Calculated properties

cristobalite-type PNO [#24] | GGA-PBEsol | lowest optical phonon at the zone centre (negative if imaginary) 214.9 cm⁻¹
orthorhombic Ag2HgSnS2Se2 [#42], +2.4% equibiaxial strain in (001), other strain components zero | PET-OMAD-S (machine-learned potential) | lowest optical phonon at the zone centre (negative if imaginary) 28.29 cm⁻¹
monoclinic PtSnSeS2 [#12] | r2SCAN+rVV10 | lowest optical phonon at the zone centre (negative if imaginary) 29.49 cm⁻¹
cubic VCoSi [#216], +2.4% (001) biaxial strain | DFT-LDA | lowest optical phonon at the zone centre (negative if imaginary) 286.4 cm⁻¹
tetragonal Na2LiPO4 [#121] | MACE-MPA-0 (machine-learned potential) | lowest optical phonon at the zone centre (negative if imaginary) 126.9 cm⁻¹
rhombohedral Zr3Co4Zn [#166] | r²SCAN | lowest optical phonon at the zone centre (negative if imaginary) 109.6 cm⁻¹
tetragonal AgCuAl2Te4 [#82], +1% (100) biaxial strain | GGA-PBEsol | lowest optical phonon at the zone centre (negative if imaginary) 44.04 cm⁻¹
tetragonal TaHf2W3 [#123], at the lattice parameters of TaNb2W3 | r²SCAN | lowest optical phonon at the zone centre (negative if imaginary) 60.22 cm⁻¹
tetragonal AlTiPt6 [#123] | SevenNet-0 (machine-learned potential) | lowest optical phonon at the zone centre (negative if imaginary) 48.97 cm⁻¹
hexagonal Ti4InSiC2 [#187] | GGA-PBEsol | lowest optical phonon at the zone centre (negative if imaginary) 83.50 cm⁻¹ | resistivity from phonons at 300 K (in the basal plane) 16.57 μΩ cm | resistivity from phonons at 300 K (along c) 36.80 μΩ cm | electron-phonon coupling constant λ 0.229 | electrons' mean free path at 300 K 10.30 nm
trigonal SnSi5C4Ge2 [#156] | SevenNet-0 (machine-learned potential) | lowest optical phonon at the zone centre (negative if imaginary) 44.66 cm⁻¹
MgZr4InC2 [P-6m2] | PET-MAD-S 1.6 (machine-learned potential) | lowest optical phonon at the zone centre (negative if imaginary) 45.76 cm⁻¹